Calculated properties

crystal & system & method & mean total intrinsic atomic orbital (IAO) charge of the outer-shell waters [e] \\
\hline
C$_4$H$_{14}$N$_3$(1+) (solvent: water) & singlet, protonated at amine N; ligand, in any protonation state: diethylenetriamine & ωB97M-V/SMD//B3LYP-D4 with 12 explicit outer waters & -0.11 \\
[Y(H$_2$O)$_8$]³⁺ dissolved in water & tetragonal antiprism in the singlet state & ωB97M-V/SMD//B3LYP-D4 with 12 explicit outer waters & 0.77 \\